Relaxed structures from a DFT study of a Mo vacancy near the interface of amorphous HfO2 on monolayer MoS2

They can include metastable forms and reference structures, such as a clean host or a free molecule. Learned potentials proposed many of the starting structures, and made any amorphous part.

A periodic cell (H16Hf92Mo31O192S64, charge +2), relaxed in HSE06+D3(BJ):
395
Lattice="12.6898 10.9897 0 -12.6898 10.9897 0 0 0 19.6023" pbc="T T T"
S 1.147 1.561 1.357
S -3.414 4.173 1.481
S -0.239 4.223 1.487
S -4.976 6.925 1.512
S -1.771 6.925 1.472
S 1.449 6.887 1.539
S -3.341 9.706 1.532
S -0.134 9.677 1.496
S 3.016 9.657 1.547
S 9.353 9.655 1.535
S 1.419 12.423 1.55
S 4.544 12.409 1.55
S 7.682 12.395 1.503
S 10.816 12.43 1.499
S 6.114 15.157 1.529
S -1.734 17.912 1.543
S -0.069 20.711 1.543
S 2.989 4.058 1.639
S 4.552 6.878 1.612
S 7.729 6.89 1.558
S 6.143 9.639 1.565
S -6.539 9.688 1.621
S -4.976 12.403 1.592
S -1.746 12.439 1.554
S -6.549 15.125 1.624
S -3.345 15.154 1.576
S -0.158 15.174 1.567
S 2.984 15.176 1.594
S 1.438 17.924 1.599
S 4.56 17.968 1.625
S -9.673 9.84 1.917
S -8.264 12.329 1.956
Mo -0.226 0.658 2.99
Mo 1.228 3.204 3.041
Mo -1.845 3.292 3.026
Mo -3.376 6.003 3.012
Mo -0.198 6.023 3.034
Mo -1.734 8.75 3.01
Mo 9.271 11.496 3.042
Mo 7.712 14.239 3.035
Mo -1.707 19.767 3.049
Mo 2.976 5.946 3.129
Mo -6.525 5.986 3.084
Mo 6.159 5.992 3.136
Mo -4.913 8.736 3.077
Mo 1.422 8.731 3.058
Mo 4.572 8.728 3.113
Mo 7.747 8.734 3.071
Mo -3.328 11.513 3.082
Mo -0.162 11.49 3.069
Mo 2.981 11.488 3.096
Mo 6.132 11.484 3.078
Mo -4.925 14.243 3.124
Mo 1.409 14.241 3.117
Mo 4.567 14.235 3.099
Mo -1.746 14.26 3.105
Mo -3.344 17.005 3.084
Mo -0.168 17.004 3.112
Mo 3.005 16.994 3.144
Mo 1.499 19.721 3.144
Mo -8.005 8.747 3.227
Mo -6.459 11.429 3.222
Mo -8.053 14.186 3.21
O 0.98 1.65 4.121
S -1.797 6.92 4.536
S 9.363 9.649 4.55
S -3.404 4.192 4.569
S -0.278 4.208 4.576
S -4.908 6.893 4.591
S 1.384 6.901 4.612
S 7.769 6.934 4.631
S -3.29 9.635 4.554
S -0.159 9.641 4.564
S 2.977 9.646 4.627
S 6.172 9.655 4.631
S -1.749 12.41 4.618
S 1.39 12.388 4.626
S 4.564 12.397 4.634
S 7.71 12.418 4.592
S 10.821 12.448 4.565
S 6.172 15.141 4.611
S -3.327 15.187 4.641
S -0.171 15.173 4.646
S -1.765 17.952 4.598
S -0.103 20.783 4.552
S 2.894 4.045 4.653
S 4.56 6.895 4.661
S -6.386 9.598 4.727
S -4.846 12.419 4.678
S 3.004 15.142 4.665
S -6.473 15.175 4.698
S 4.638 17.841 4.689
S 1.415 17.893 4.682
S -9.571 9.407 4.994
S -7.803 12.428 5.014
S -9.634 11.472 5.245
H -1.396 7.943 6.649
H 8.989 10.013 6.683
H -3.634 10.12 6.657
H -1.394 18.419 6.905
H -3.733 3.397 7.102
O -0.607 7.845 7.187
O 11.804 10.59 7.202
O -0.809 10.769 7.21
O 2.481 13.05 7.246
H -3.705 14.445 7.16
O -0.698 2.48 7.28
O 9.056 10.713 7.337
O -0.544 18.498 7.347
H 6.231 5.419 7.44
O -3.543 10.777 7.35
O -0.661 13.611 7.389
H 6.288 16.446 7.421
O -5.949 6.305 7.533
O 6.694 6.267 7.526
Hf 10.639 12.105 7.457
Hf -2.015 12.246 7.533
O 3.473 6.562 7.599
O 1.571 15.748 7.641
O 3.606 17.612 7.666
O 4.318 9.795 7.823
O -7.433 14.9 7.821
O 5.316 14.887 7.812
O 1.295 4.881 7.9
O -8.442 9.859 7.875
O 1.93 9.86 7.915
O -3.776 13.835 7.907
O 8.885 13.799 7.867
O 2.624 2.688 8.037
O -10.837 9.851 7.953
Hf 3.464 4.673 8.165
O 5.195 12.091 8.233
Hf -0.127 6.179 8.314
Hf 3.13 11.544 8.313
Hf -9.669 11.594 8.332
O -7.595 12.128 8.264
Hf 3.569 15.718 8.297
O -1.544 4.852 8.384
Hf 1.022 13.839 8.374
O -1.724 16.026 8.38
Hf -0.068 20.276 8.389
O 7.523 8.936 8.537
O -5.142 8.984 8.486
Hf 0.011 9.524 8.451
Hf 0.637 3.01 8.603
Hf 3.207 8.235 8.566
Hf -9.479 8.257 8.611
Hf 6.602 13.609 8.632
Hf 0.068 16.812 8.578
Hf -6.14 13.606 8.672
Hf -6.731 10.242 8.824
Hf 5.99 10.233 8.824
O 1.166 7.688 8.948
O 1.253 18.545 9.049
O 1.021 1.144 9.247
Hf -5.479 7.041 9.247
O -5.235 11.686 9.213
O 7.511 11.661 9.245
Hf 7.133 6.988 9.257
O 1.015 12.05 9.296
O -3.536 6.369 9.378
O -1.97 8.813 9.421
Hf -3.578 10.03 9.381
Hf 9.094 10.026 9.413
O -2.224 11.682 9.422
O 10.453 11.689 9.377
O -1.987 19.815 9.405
O 5.193 7.962 9.532
O -7.393 8.07 9.534
O -3.645 17.414 9.485
Hf -3.085 4.343 9.63
O 2.945 14.177 9.607
O -5.257 15.378 9.579
Hf -3.113 15.397 9.641
O 7.489 15.393 9.561
O 0.524 15.236 9.889
O 3.64 5.132 10.123
O 3.713 16.508 10.19
O -0.427 6.41 10.329
O 3.185 11.126 10.306
O -9.526 11.227 10.28
O 0.429 20.735 10.34
O -1.389 3.143 10.419
O 0.448 9.709 10.441
O 1.067 3.756 10.458
O -6.791 13.517 10.532
O 6.011 13.523 10.512
O -0.481 17.539 10.466
O -1.614 14.179 10.6
O 2.963 8.109 10.661
O 3.054 19.306 10.715
O -4.231 8.479 10.829
O 5.83 10.535 10.762
O -6.917 10.562 10.753
Hf -2.493 7.297 10.924
O 8.471 8.558 10.882
O 8.681 13.691 10.945
O -4.163 13.606 10.998
Hf -2.474 18.33 10.951
O -6.204 6.223 11.069
O 6.397 6.178 11.079
Hf 0.856 7.875 11.156
Hf -11.519 11.517 11.175
Hf 1.194 11.509 11.218
Hf 0.857 18.97 11.174
Hf 4.507 6.864 11.255
Hf -8.077 6.998 11.258
O -3.841 10.897 11.272
O 8.932 10.956 11.3
Hf -2.393 12.539 11.306
Hf 10.366 12.555 11.263
O -2.381 5.261 11.36
Hf -5.599 12.044 11.419
Hf 7.142 12.037 11.396
O -2.426 16.333 11.393
Hf 2.979 14.967 11.485
Hf -5.905 15.127 11.585
Hf 6.853 15.156 11.564
Hf -0.488 15.658 11.644
Hf 2.792 3.982 11.685
Hf -0.422 4.63 11.675
Hf -8.652 10.204 11.846
Hf 4.083 10.212 11.866
O 1.496 5.555 12.02
O 1.521 16.359 11.974
O -1.042 8.134 12.079
O 1.817 13.281 12.111
O -1.041 19.268 12.123
O -0.602 0.788 12.177
O -0.637 11.764 12.184
O 2.018 2.14 12.258
O 4.925 15.186 12.31
O 4.854 4.222 12.364
O 5.131 8.51 12.405
O -7.493 8.61 12.477
O -10.626 10.231 12.453
O 2.145 10.263 12.498
Hf -4.415 9.289 12.741
Hf 8.301 9.297 12.777
O -4.475 4.695 13.026
O -3.397 7.381 12.975
O 1.498 7.921 13.026
O -8.113 11.602 13.031
O 4.619 11.655 12.991
O -5.824 13.406 13.036
O 6.955 13.412 12.993
O -4.522 15.668 13.026
O -3.382 18.388 13.002
O 1.546 18.859 13.007
O 3.738 6.503 13.147
O 7.15 10.865 13.145
O 3.789 17.509 13.106
O -5.539 10.869 13.167
O 9.867 12.719 13.244
O -0.275 3.552 13.342
O -2.89 12.67 13.279
O -0.368 14.567 13.37
O -2.708 9.816 13.474
O 9.988 9.841 13.524
O -0.479 17.142 13.634
O 2.727 4.082 13.737
O -0.477 6.14 13.702
O 2.815 15.009 13.696
Hf -1.629 7.954 14.046
Hf 1.813 17.055 13.973
Hf 1.759 6.127 14.052
Hf -1.497 11.36 14.123
Hf 11.196 11.357 14.123
Hf 1.338 13.594 14.147
Hf -1.598 18.935 14.064
Hf 1.369 2.526 14.217
O -6.636 5.959 14.191
O 6.025 5.956 14.22
Hf -7.656 7.736 14.32
Hf 5.024 7.739 14.304
O 7.177 8.314 14.347
Hf -4.139 14.014 14.278
Hf 8.592 14.028 14.263
Hf -4.61 6.301 14.403
O -5.489 8.32 14.369
Hf 1.617 9.479 14.378
Hf -6.769 11.891 14.443
Hf 5.955 11.901 14.431
Hf -4.618 17.279 14.393
Hf 1.628 20.423 14.376
Hf 4.641 4.5 14.489
O -0.423 9.604 14.479
Hf 4.669 15.469 14.45
O -0.402 20.595 14.52
O -10.93 11.491 14.709
O 1.719 11.538 14.666
O -9.111 9.093 14.834
O 3.57 9.096 14.821
O -2.653 6.218 15.147
O -7.903 13.497 15.142
O 4.827 13.492 15.125
O -2.676 17.161 15.128
Hf -1.099 4.811 15.241
Hf -1.099 15.776 15.156
O -0.214 1.724 15.342
O -0.228 12.75 15.337
O 0.962 15.554 15.312
O -2.445 3.279 15.431
O 0.942 4.571 15.38
O 1.311 7.578 15.395
O -2.482 14.267 15.432
O 1.367 18.523 15.355
O -4.825 4.547 15.506
O 3.437 5.872 15.5
O -5.153 12.795 15.535
O 7.571 12.797 15.507
O -4.859 15.53 15.509
O 3.473 16.852 15.455
O 5.729 10.328 15.632
O -6.963 10.322 15.667
O -2.485 11.532 15.795
O 10.212 11.531 15.794
O -2.688 8.728 15.868
O 9.981 8.708 15.861
O 2.274 2.581 16.134
O 2.281 13.583 16.103
O -7.425 7.819 16.348
O 5.255 7.837 16.337
O -0.684 17.539 16.393
O -0.68 6.504 16.52
O -4.82 6.961 16.474
O 7.862 6.956 16.459
Hf -5.611 8.921 16.579
Hf 7.07 8.915 16.566
O 1.664 9.688 16.642
O -7.399 15.512 16.605
O 5.314 15.508 16.581
O -11.026 9.648 16.65
Hf -11.387 11.674 16.744
Hf 1.299 11.719 16.716
Hf -8.776 9.499 16.847
Hf 3.904 9.513 16.833
Hf -1.435 2.066 17.036
Hf -1.445 13.088 17.02
Hf -2.491 7.146 17.129
O 8.099 10.531 17.125
Hf -8.442 13.434 17.114
Hf 4.255 13.44 17.085
O -0.836 15.077 17.136
Hf -2.494 18.104 17.102
O -0.852 4.055 17.199
O -4.592 10.539 17.15
Hf 0.841 18.707 17.234
Hf 1.231 3.982 17.328
Hf -5.461 5.083 17.32
Hf 0.842 7.74 17.285
Hf -2.407 10.21 17.347
Hf 10.276 10.177 17.336
O -9.334 11.508 17.315
O 3.361 11.527 17.29
Hf 1.243 14.976 17.284
Hf -5.472 16.076 17.325
O -0.601 11.133 17.4
O 12.086 11.094 17.411
Hf 3.825 16.975 17.438
Hf 3.806 5.986 17.474
Hf 7.775 12.549 17.484
Hf -4.927 12.555 17.506
O 3.075 7.922 17.801
O 1.647 16.91 17.843
O 3.09 18.892 17.801
O 1.653 5.925 17.882
O -1.042 8.492 17.941
O -6.87 12.567 17.935
O 5.832 12.56 17.894
O -1.055 19.434 17.929
O 0.553 2.19 17.994
O 0.562 13.212 18.002
O 3.272 14.988 18.026
O 3.259 3.99 18.054
O -7.021 9.448 18.143
O 5.66 9.481 18.117
O -4.857 14.44 18.133
O 7.849 14.431 18.115
O -3.501 5.671 18.212
O 8.997 8.528 18.242
O -2.929 12.278 18.174
O 9.763 12.254 18.176
O -3.515 16.665 18.226
O -3.684 8.543 18.26
O -7.008 6.08 18.514
O 5.685 6.097 18.518
H -6.844 10.317 18.522
H 5.84 10.361 18.471
H -3.118 4.887 18.612
H -3.153 15.88 18.642
H -6.854 6.847 19.069
H 5.849 6.859 19.078
H -3.801 8.427 19.204
H 8.896 8.398 19.186

A periodic cell (H16Hf92Mo31O192S64, charge +1, net moment 1 μB), relaxed in HSE06+D3(BJ):
395
Lattice="12.6898 10.9897 0 -12.6898 10.9897 0 0 0 19.6023" pbc="T T T"
S 2.787 18.167 1.309
S -1.409 6.374 1.512
S -6.075 9.477 1.542
S 1.751 12.3 1.503
S -4.943 12.567 1.484
S 0.113 14.97 1.509
S -3.045 15.151 1.53
S -1.328 17.761 1.5
S -4.61 17.896 1.535
S -1.271 1.148 1.594
S -2.976 3.794 1.571
S 0.377 3.771 1.632
S -4.717 6.545 1.614
S 1.705 6.741 1.611
S 4.81 6.873 1.631
S -7.804 7.167 1.571
S -3.062 9.092 1.59
S 3.189 9.527 1.587
S 6.427 9.544 1.587
S 9.756 9.522 1.565
S -0.127 9.564 1.642
S 8.061 12.193 1.551
S -1.549 12.308 1.577
S 4.841 12.259 1.591
S -7.02 12.476 1.603
S 6.413 14.962 1.594
S 3.248 15.06 1.62
S -6.182 15.33 1.554
S 0.319 20.414 1.554
S 3.451 4.004 1.67
S -9.326 10.143 1.663
S -10.552 11.942 1.752
Mo -1.314 2.94 3.124
Mo -3.035 5.591 3.099
Mo 0.211 5.643 3.121
Mo -6.328 5.761 3.149
Mo 6.492 6.07 3.128
Mo -1.509 8.084 3.105
Mo 1.599 8.606 3.113
Mo 4.815 8.673 3.14
Mo 8.091 8.675 3.082
Mo -2.043 10.535 3.115
Mo 6.45 11.339 3.112
Mo 9.722 11.317 3.081
Mo 3.234 11.354 3.125
Mo 0.219 11.565 3.099
Mo 8.05 13.993 3.089
Mo 1.688 14.06 3.115
Mo 4.871 14.082 3.135
Mo -1.559 14.201 3.088
Mo -4.661 14.459 3.113
Mo 0.189 16.698 3.068
Mo 2.516 16.804 3.133
Mo -3.004 16.956 3.058
Mo -1.297 19.548 3.065
Mo 2.022 19.711 3.107
Mo 2.013 2.937 3.216
Mo 3.302 5.871 3.178
Mo -4.69 8.366 3.16
Mo -7.722 9.002 3.178
Mo -5.842 11.079 3.184
Mo -12.399 11.158 3.177
Mo -7.546 14.356 3.198
S -0.122 9.569 4.54
S -3.003 3.802 4.631
S 9.756 9.483 4.567
S -9.348 10.054 4.62
S -10.522 11.938 4.616
S 11.329 12.131 4.645
S 8.079 12.198 4.625
S -1.621 12.335 4.615
S 3.239 15.054 4.65
S -3.022 15.199 4.643
S -1.351 17.745 4.59
S -4.551 17.911 4.636
S 0.319 3.814 4.663
S -1.434 6.361 4.684
S -4.677 6.514 4.656
S 1.667 6.77 4.666
S 4.861 6.887 4.687
S -3.016 9.063 4.691
S 3.171 9.526 4.66
S 6.468 9.544 4.654
S 4.854 12.246 4.659
S 1.717 12.3 4.708
S 6.447 14.932 4.656
S 0.095 15.003 4.658
S -6.105 15.37 4.737
S 0.305 20.32 4.655
S 3.459 4.044 4.753
S -7.809 7.134 4.797
S -6.06 9.456 4.824
S -6.963 12.501 4.796
S -4.873 12.608 4.79
S 2.773 18.18 4.947
O -10.508 12.095 6.112
H -3.504 10.08 6.617
H -1.275 8.03 6.671
H 9.185 9.95 6.69
H -1.185 18.363 6.843
H -3.58 3.338 7.098
H -3.567 14.448 7.144
O -0.473 7.877 7.175
O 11.961 10.543 7.19
O -0.639 10.767 7.205
O -0.6 2.483 7.325
O -3.391 10.744 7.3
O 9.212 10.66 7.337
O 2.65 13.057 7.282
O -0.371 18.454 7.347
H -6.267 5.428 7.443
O -0.516 13.602 7.414
H -6.32 16.41 7.407
O 6.83 6.268 7.509
Hf 10.799 12.056 7.462
Hf -1.866 12.231 7.466
O -5.828 6.283 7.556
O 3.601 6.569 7.587
O 1.718 15.721 7.656
O 3.759 17.578 7.693
O -8.324 9.848 7.813
O 4.473 9.781 7.82
O -7.29 14.909 7.796
O 5.467 14.858 7.822
O 1.419 4.88 7.891
O 2.087 9.857 7.913
O -3.64 13.841 7.894
O 9.02 13.765 7.881
O -10.702 9.783 7.961
O 2.789 2.739 8.223
Hf 3.608 4.67 8.166
Hf -9.582 11.591 8.231
O -7.475 12.128 8.193
O 5.353 12.067 8.244
Hf -0.001 6.186 8.282
Hf 3.297 11.534 8.322
Hf 3.715 15.679 8.303
O -1.416 4.858 8.373
Hf 1.165 13.815 8.396
O -1.578 16.007 8.387
Hf 0.077 20.235 8.383
O 7.672 8.903 8.546
O -5.02 8.985 8.461
Hf 0.171 9.532 8.459
Hf 0.76 3.019 8.63
Hf -9.336 8.244 8.614
Hf 3.349 8.228 8.561
Hf -6.012 13.601 8.635
Hf 6.759 13.585 8.635
Hf 0.217 16.783 8.586
Hf 6.143 10.201 8.83
Hf -6.615 10.254 8.764
O 1.302 7.684 8.936
O 1.403 18.502 9.07
O 1.121 1.121 9.209
Hf -5.346 7.054 9.246
O 7.666 11.628 9.248
O -5.108 11.685 9.163
Hf 7.273 6.954 9.251
Hf -3.446 10.024 9.338
O 1.152 12.015 9.299
O -3.408 6.355 9.366
O -1.837 8.808 9.409
Hf 9.242 9.992 9.419
O 10.61 11.644 9.386
O -2.107 11.678 9.372
O -1.846 19.774 9.406
O 5.339 7.952 9.532
O -7.267 8.07 9.525
O -3.504 17.392 9.486
Hf -2.945 4.327 9.617
O 3.096 14.148 9.629
O -5.13 15.381 9.561
Hf -2.976 15.372 9.629
O 7.635 15.362 9.567
O 0.675 15.208 9.905
O 3.778 5.143 10.127
O -9.416 11.192 10.21
O 3.857 16.483 10.198
O -0.29 6.394 10.304
O 3.334 11.112 10.31
O 0.562 20.71 10.337
O -1.254 3.132 10.411
O 1.18 3.747 10.482
O 0.596 9.688 10.453
O -6.658 13.507 10.497
O 6.161 13.498 10.517
O -0.344 17.511 10.475
O -1.472 14.162 10.592
O 3.102 8.095 10.655
O -9.497 8.303 10.716
O -6.791 10.564 10.698
O -4.099 8.464 10.805
O 5.98 10.517 10.767
Hf -2.357 7.288 10.898
O 8.617 8.536 10.892
O 8.826 13.663 10.948
O -4.025 13.594 10.96
Hf -2.333 18.302 10.954
O -6.065 6.212 11.059
O 6.532 6.162 11.08
Hf 1 7.844 11.145
Hf -11.377 11.499 11.137
Hf 4.644 6.853 11.25
O -3.712 10.883 11.232
Hf 1.342 11.489 11.221
Hf 0.994 18.948 11.171
O -2.248 5.253 11.348
Hf -7.938 6.984 11.252
O 9.082 10.933 11.308
Hf -2.256 12.515 11.265
Hf 10.515 12.535 11.259
Hf -5.467 12.029 11.376
Hf 7.296 12.018 11.399
O -2.291 16.305 11.395
Hf 3.125 14.952 11.493
Hf -5.772 15.109 11.563
Hf 6.999 15.137 11.561
Hf -0.351 15.637 11.645
Hf 2.925 3.966 11.668
Hf -0.295 4.629 11.684
Hf -8.522 10.195 11.784
Hf 4.233 10.202 11.871
O 1.631 5.552 12.011
O 1.663 16.342 11.98
O -0.899 8.105 12.061
O 1.96 13.261 12.118
O -0.902 19.249 12.126
O -0.453 0.773 12.173
O 2.162 2.119 12.242
O -0.501 11.749 12.155
O 5.075 15.17 12.313
O 5.268 8.498 12.408
O -10.484 10.223 12.433
O -7.699 15.187 12.352
O -7.352 8.613 12.454
O 2.298 10.249 12.503
Hf -4.276 9.277 12.715
Hf 8.45 9.281 12.78
O -4.331 4.68 13.024
O -3.257 7.369 12.959
O 1.637 7.907 13.021
O -7.972 11.586 12.983
O 4.767 11.643 12.998
O -5.682 13.386 12.998
O 7.105 13.395 12.998
O -4.391 15.654 13.007
O -3.237 18.371 13.006
O 1.692 18.843 13
O 3.881 6.482 13.144
O -5.405 10.852 13.125
O 3.94 17.503 13.105
O 7.297 10.848 13.151
O -2.751 12.657 13.243
O 10.016 12.705 13.245
O -0.136 3.53 13.34
O -2.566 9.807 13.44
O -0.225 14.55 13.371
O 10.135 9.827 13.53
O -0.339 17.124 13.63
O 2.857 4.069 13.72
O -0.339 6.114 13.697
O 2.964 14.994 13.697
Hf 1.896 6.11 14.045
Hf -1.487 7.941 14.023
Hf 1.959 17.041 13.97
Hf 11.342 11.344 14.123
Hf -1.356 11.353 14.092
Hf 1.485 13.581 14.147
Hf -1.452 18.917 14.066
Hf 1.51 2.506 14.203
O 6.165 5.939 14.213
O -6.491 5.959 14.188
Hf -3.997 13.997 14.245
Hf -7.499 7.748 14.302
Hf 5.167 7.722 14.302
O 7.318 8.295 14.344
Hf 8.74 14.014 14.266
Hf -4.464 6.288 14.396
O -5.337 8.31 14.356
Hf 1.758 9.462 14.374
O -0.28 9.598 14.445
Hf -6.637 11.87 14.401
Hf 6.105 11.887 14.436
Hf 4.819 15.462 14.45
Hf -4.478 17.26 14.382
Hf 1.771 20.414 14.356
Hf 4.775 4.487 14.468
O -0.258 20.579 14.521
O -10.784 11.476 14.699
O 1.868 11.521 14.664
O -8.978 9.067 14.824
O 3.709 9.072 14.822
O -2.505 6.202 15.137
O -7.769 13.478 15.107
O 4.973 13.48 15.124
Hf -0.959 15.758 15.148
O -2.538 17.14 15.124
Hf -0.952 4.788 15.252
O -0.084 12.734 15.321
O 1.104 15.541 15.309
O 1.502 18.512 15.344
O -0.065 1.708 15.351
O -2.3 3.26 15.441
O 1.086 4.553 15.382
O 1.429 7.56 15.389
O -2.343 14.247 15.412
O -4.679 4.537 15.503
O 3.574 5.857 15.491
O -5.016 12.775 15.489
O 7.721 12.783 15.511
O -4.717 15.508 15.491
O 3.605 16.826 15.451
O -6.826 10.287 15.61
O 5.871 10.312 15.635
O -2.513 8.708 15.835
O -2.342 11.522 15.764
O 10.363 11.513 15.8
O -2.577 19.68 15.861
O 2.417 2.564 16.124
O 2.423 13.567 16.1
O -7.284 7.802 16.341
O 5.399 7.82 16.333
O 8.004 6.934 16.448
O -0.55 17.529 16.38
O -0.54 6.461 16.544
O -4.67 6.953 16.468
Hf -5.481 8.908 16.572
Hf 7.216 8.895 16.57
O -10.887 9.634 16.641
O 1.807 9.669 16.639
O -7.262 15.484 16.583
O 5.465 15.502 16.564
Hf -11.243 11.657 16.741
Hf 1.445 11.702 16.708
Hf -8.643 9.482 16.83
Hf 4.049 9.495 16.831
Hf -1.299 13.072 17.003
Hf -1.286 2.037 17.053
Hf -2.349 7.133 17.117
O -4.447 10.525 17.092
O 8.242 10.516 17.12
Hf -8.295 13.417 17.082
Hf 4.399 13.427 17.08
O -0.697 15.062 17.124
Hf -2.362 18.085 17.097
O -0.696 4.017 17.209
Hf 0.975 18.693 17.219
Hf 1.381 3.952 17.336
Hf -5.31 5.071 17.324
Hf 0.983 7.715 17.283
Hf -2.261 10.195 17.309
Hf 10.418 10.156 17.343
O -9.189 11.493 17.299
O 3.508 11.511 17.284
Hf 1.384 14.963 17.282
Hf -5.331 16.053 17.307
O -0.456 11.113 17.374
O 12.232 11.074 17.416
Hf 3.97 16.958 17.424
Hf 3.946 5.965 17.464
Hf -4.772 12.537 17.457
Hf 7.924 12.533 17.489
O 3.213 7.9 17.791
O 1.779 16.902 17.838
O 3.232 18.876 17.779
O 1.802 5.9 17.88
O -0.898 8.473 17.932
O -6.719 12.524 17.875
O 5.981 12.558 17.89
O -0.923 19.421 17.92
O 0.726 2.156 18.026
O 3.412 3.964 18.048
O 0.7 13.194 17.986
O 3.414 14.98 18.008
O -6.897 9.507 18.108
O 5.802 9.452 18.121
O -2.787 12.252 18.141
O -4.725 14.413 18.107
O 8.01 14.418 18.107
O -3.352 5.663 18.218
O 9.122 8.51 18.239
O -3.538 8.552 18.226
O 9.911 12.228 18.187
O -3.385 16.643 18.211
H -6.741 10.414 18.407
O -6.873 6.027 18.513
O 5.825 6.072 18.496
H 5.984 10.318 18.506
H -2.968 4.888 18.635
H -3.024 15.887 18.681
H 5.983 6.804 19.096
H -6.758 6.694 19.198
H 9.015 8.344 19.177
H -3.57 8.475 19.184
